First-principles data

Ba3WN4 [Pbca] by DFT (r2SCAN) => volume 21.7 Å³/atom
B1 lead telluride (100) surface by DFT (r2SCAN) => ionization energy 4.76 eV; vs lab value: PbTe (Fm-3m): ionisation energy = 5 eV (sum of gap and electron affinity)
perovskite potassium magnesium fluoride [Pm-3m] by DFT (LDA) => energy of formation -3.54 eV/atom
1:1:1 As/OH/Sb-terminated Si(111) surface (ε = +1.4%) by DFT (PBEsol) (remark: counted from the hydrogen-terminated face) => added surface stress 0.299 N/m
NiPdBi2 (110) surface [Pmma] by learned potential, on a structure that it relaxed and DFT didn't => adsorption energy of H by a learned potential, which relaxed the structure -0.09 eV, adsorption energy of O by a learned potential, which relaxed the structure 1.24 eV, adsorption energy of H less that of O by a learned potential, which relaxed the structure -1.33 eV
Cu2ScS2 [P-3m1] by r2SCAN+rVV10 => volume 15.4 Å³/atom
Al18Ga30N48 doped with carbon and strained to −0.5% by VASP (PBEsol, Makov-Payne) => (+/−) depth -0.280 eV, correlation energy U 0.639 eV, optical ionisation energy 0.958 eV
TiTa2Al2C4 [R-3m] by DFT (r2SCAN) => net moment 0.00 μB/atom